With optB88-vdW//rev-vdW-DF2, we obtain for Ru(C2H5)(CO)* → Ru(C2H5)* + CO* on Ru(10-11) (remark: this method puts whole depositions too far uphill) a surface reaction energy ΔE, each adsorbate in its own cell of -0.36 eV.
With rev-vdW-DF2//r2SCAN+rVV10, we obtain for the etch step *MoOCl3 + *Cl → MoOCl4(g) (the Mo is an adatom, and takes Cl from the terrace) on Mo(110) with 5.4 Cl per nm² on its terrace (1.12 nm² cell) (remark: not checked against measurements; its electronic state is in doubt) a ΔE_rxn before desorption of the products of 0.83 eV and a product desorption energy of 4.79 eV.
Calculations on the reaction O-[C5H10F3Si]* + Ru(EtCp)2 → O-Ru(EtCp)* + [C5H10F3Si]EtCp (Ru(EtCp)2 = bis(ethylcyclopentadienyl)ruthenium) at a full inhibitor layer of (dimethylamino)dimethyl(3,3,3-trifluoropropyl)silane (bound by SiMe2(C2H4CF3)(NMe2) + H* → SiC5H10F3* + C2H7N; 0.7 per nm²) on methyl-terminated amorphous SiO2 with residual OH (2.8 Si-CH3 and 1.4 OH per nm²), a model of SiOCH (slab cell with a surface area of 1.45 nm²) with rev-vdW-DF2//r2SCAN+rVV10 (remark: not checked against measurements; one patch of a glass that a learned potential made; the slab may have a lower form) yield an E(adsorbed products) − E(separated reactants) of 2.35 eV and an energy of the separated products relative to the separated reactants of 3.47 eV.
Calculations on CCCCC(a) → CCCC(a) + C(a) on the iridium (111) surface with r2SCAN+rVV10//rev-vdW-DF2 (remark: not checked against measurements) yield a surface reaction energy ΔE, each adsorbate in its own cell of -0.38 eV.
Calculations on the reaction Al(Me-amd)Cl* → Al(Me-amd)* + Cl* on Al-terminated θ-CuAl2(001) (Me-amd: N,N'-dimethylacetamidinate) with optB88-vdW//rev-vdW-DF2 (remark: this method puts whole depositions too far uphill) yield a surface reaction energy ΔE, each adsorbate in its own cell of 0.45 eV.
With rev-vdW-DF2, we obtain for the reaction SiH2N(C(CH3)(NCH3))(CH3)* → Me-amd* + SiH2* on Ni/Si-terminated NiSi(111) (Me-amd: N,N'-dimethylacetamidinate) (remark: not checked against measurements) a surface reaction energy ΔE, each adsorbate in its own cell of -0.07 eV.
Calculations on the elementary step CH3CH2C(O)CHCHCHCH* + * → CH3CHC(O)CHCHCHCH* + H* on Rh(111) with r2SCAN+rVV10//rev-vdW-DF2 (remark: not checked against measurements; the slab's lower magnetic state isn't used) yield a surface reaction energy ΔE, each adsorbate in its own cell of -0.58 eV.
With r2SCAN+rVV10//rev-vdW-DF2, we obtain for the reaction CH3OH* + F* → CH3O* + HF* on W(110) (remark: not checked against measurements) a surface reaction energy ΔE, each adsorbate in its own cell of 0.14 eV.
Calculations on the reaction HfCp2Cl2 → C10H9Cl2Hf* + H* (by C-H scission, with the H going to the surface's N; HfCp2Cl2 = dichlorobis(cyclopentadienyl)hafnium) on bare (100) face of TiN (slab cell with a surface area of 1.16 nm²) with RPBE//r2SCAN+rVV10 (remark: not checked against measurements) yield an E(adsorbed products) − E(separated reactants) of 1.20 eV.
With r2SCAN+rVV10//rev-vdW-DF2, we obtain for the elementary step AlCl2* + * → AlCl* + Cl* on Cu(111) (remark: this method puts whole depositions too far uphill) a surface reaction energy ΔE, each adsorbate in its own cell of 0.07 eV.